{"compound": "Ga2PAs", "space_group": "No. 115", "system": "-0.5% (100) biaxial strain", "method": "PBE", "volume [Å³/atom]": 22.4}